DFT results

calcium lanthanum niobium oxide (Ca₂LaNbO₆) in R3 (-1% isotropic strain within the (0001) plane) was studied in DFT-PBEsol (remark: without LO-TO splitting), where its highest optical phonon frequency at Γ equals 720 cm^-1.
intermetallic FeRh₂In in P4/mmm (P = 6 GPa) was studied in SevenNet-l3i5 (machine-learned potential) (remark: doubtful: it relaxed to a cell whose proportions differ from the given one's by over 8%), where its volume per atom equals 15 Å³ per atom.
intermetallic MgSm₃Y₂ in P4/mmm was studied in SevenNet-l3i5 (machine-learned potential), where its bulk elastic modulus equals 41 GPa.
Within OFR2, Sn₃Ge₂C in I4̄m2 is found to have a theoretical energy gap of 0.0 eV.
Within DFT-r2SCAN, cesium yttrium thallium selenide (CsY₂TlSe₄) in P6̄m2 is found to have a volume per atom of 31 Å³ per atom.
Within r2SCAN+rVV10, ZrTi₂SSe₅ in P3m1 is found to have a lowest Γ-point phonon frequency excluding acoustic modes (imaginary reported as negative) of 23.90 cm^-1.
Within HLE16, aluminum scandium oxide (AlSc₃O₆) in R3 (remark: doubtful) is found to have a hole eff. mass (directional harmonic avg.) of 2.028 m0.
Within DFT-PBEsol, In₅GaAs₂Sb₄ in C2 (+4.5% isotropic strain within the (001) plane) is found to have an energy relative to the unstrained structure of 29.01 meV atom⁻¹ and an average in-plane normal stress (+ tensile, − compressive) of 3.042 GPa.
AgSiAs in R3m was studied in DFT-r2SCAN, where its formation enthalpy equals 0.0 eV/atom.
BeZnSi2Bi4 in I-4 was studied in DFT-r2SCAN, where its theoretical density equals 6.942 g cm⁻³, its avg. NN distance rNN equals 2.603 Å, its cell length a equals 6.138 Å, its unit-cell parameter c equals 12.27 Å and its ⟨d⟩ from the Bi site to its 4 NNs equals 2.659 Å.
BiSbTe₅ in Cm was studied in rVV10, where its volume per atom equals 37 Å³ per atom.
Within DFT-r2SCAN, AgCuZnSiSe4 in I-4 is found to have a cell length a of 5.589 Å, a unit-cell parameter c of 11.58 Å, a theoretical density of 5.334 g cm⁻³ and an avg. NN distance rNN of 2.381 Å.